As substituting for N in chalcopyrite ZnSnN2 [I-42d] (1 in 16) was studied in SevenNet-l3i5 (machine-learned potential), where its ΔE_sub equals 1.3 eV.
Within DFT (r2SCAN), a Ni atom occupying a Cr lattice site in NaCaCrH6 [F-43m, cubic] (1 in 4) is found to have a unit cell dimension a of 7.167 Å and an atomic volume change ΔΩ/Ω0 of -2.704 %.
Within GAM, Mn3Au4 (110) [I4/mmm, tetragonal] (7.0 Å film) (remark: not the ground state; doubtful: it includes the strain energy of another functional's geometry) is found to have a surface energy γ of 0.7 J/m^2.
Neutral S on the Se site (site 2 of 4) in Ge2SSe [Cm, monoclinic] (48-atom cell, from the pure elements) was studied in DFT (PBEsol), where its ΔEf equals -0.1 eV.
CaMgIn (100) [P4/nmm, tetragonal] (17.8 Å film) was studied in hybrid DFT (HSE06), where its work function equals 3.2 eV.
Neutral Co on the Mn site (next to 4 Co and 4 Ni) in Mn4Co3Ni [P4/mmm, tetragonal] (32-atom cell) was studied in DFT (r2SCAN), where its density of states within about 0.4 eV of the Fermi energy equals 0.592 states/eV per atom, its spin polarization near EF equals 49.72 %, its total spin magnetic moment of the cell equals 70.18 μ_B and its highest spin moment of any atom equals 3.530 μ_B.
Within PET-OMAD-S (machine-learned potential), Ti4C2PSe (11-20) [P-6m2, hexagonal] (4.8 Å film) is found to have a surface energy γ of 2.4 J/m^2.
Sc6Bi2SbSe3 [C2/m] was studied in PET-MAD-S 1.6 (machine-learned potential), where its Voigt–Reuss–Hill shear modulus equals 40.83 GPa, its Young's modulus (Voigt–Reuss–Hill average) equals 101.3 GPa, its maximum phonon frequency at Γ (simulation cell) equals 216.5 1/cm, its formation energy referenced to the R-3m phases of Sc2BiSe and Sc2SbSe equals 4.854 meV per atom, its Poisson's ratio (Voigt–Reuss–Hill average) equals 0.240 and its polycrystalline P-wave velocity equals 4.383 km/s.
Within DFT (PBEsol), TiNbMoCo [Imm2, orthorhombic] is found to have a lowest optical phonon frequency at Γ (imaginary shown as negative) of 139.6 1/cm.
RuRhAl2 (110) [Fm-3m, cubic] (10.5 Å film) was studied in HSEsol, where its theoretical energy band gap equals 0.0 eV.
Within hybrid DFT (HSE06), In4NP3 [Amm2, orthorhombic] is found to have a theoretical energy separation between the highest filled and lowest empty states of 0.055 eV.
MgTiO3 (010) [P-1, triclinic] (9.7 Å film) was studied in sX-LDA, where its theoretical minimum direct band gap equals 4.896 eV. In experiments on bulk MgTiO3 (R-3), the band gap is 3.7 eV (298 K).
TiVC [I-4m2, tetragonal] was studied in DFT (r2SCAN), where its formation energy equals -0.6 eV/atom.
MgZr2Ir3 [P4/mmm, tetragonal] was studied in DFT (r2SCAN), where its unit cell dimension a equals 3.321 Å and its c equals 9.259 Å.
Ti3Ga2O [P4_132, cubic] was studied in OFR2 (remark: doubtful: it includes the strain energy of another functional's geometry), where its formation energy equals -1.3 eV/atom.
TaRuRhGe [I-4m2] was studied in PET-OMat-S (machine-learned potential), where its elastic stiffness coefficient c11 equals 234.7 GPa, its elastic stiffness coefficient c12 equals 236.0 GPa, its elastic stiffness coefficient c13 equals 178.5 GPa, its elastic stiffness coefficient c33 equals 333.7 GPa and its elastic stiffness coefficient c44 equals 54.32 GPa.